- tetragonal AsCeORu (P4/nmm, No. 129), (101) surface, 10.8 Å film: r²SCAN net spin moment 0.19 μ_B/atom
- Fe6CoNi (P4/mmm): PBEsol net spin moment 2.19 μ_B/atom
- triclinic Se3V2 (P-1, No. 2), (001) surface, 7.8 Å film: PBEsol (remark: not the ground state) net spin moment 0.21 μ_B/atom
- Co2Ge (P4/nmm), (001) surface, 11.7 Å film: r2SCAN+rVV10 net spin moment 0.88 μ_B/atom
- trigonal Cl6CrNaTl2 (P-3m1, No. 164), (10-10) surface, 17.9 Å film: HSE06 net spin moment 0.30 μ_B/atom
- tetragonal CoCu3Ni (I4mm, No. 107), (110) surface, 3.5 Å film: PBEsol net spin moment 0.49 μ_B/atom
- rhombohedral Mn2SiY (R3m, No. 160), (11-20) surface, 11.5 Å film: vdW-DF2 net spin moment 0.23 μ_B/atom
- rhombohedral Fe4Ni3Pt (R3m, No. 160), (11-20) surface, 5.1 Å film: r²SCAN (remark: doubtful: the cells may differ in a second way, such as a distortion that only some of them made, so their differences needn't come from the stated change) net spin moment 1.85 μ_B/atom
- tetragonal CoNi3 (P4/mmm, No. 123), (110) surface, 6.9 Å film: PBEsol net spin moment 0.93 μ_B/atom
- cubic IrMnSnTi (F-43m, No. 216), (110) surface, 6.5 Å film: PBEsol net spin moment 0.60 μ_B/atom
- TiMnRuSn (F-43m), (110) surface, 4.3 Å film: LDA net spin moment 0.61 μ_B/atom
- monoclinic AgF6FeK (C2, No. 5), (100) surface, 11.8 Å film: r²SCAN net spin moment 0.44 μ_B/atom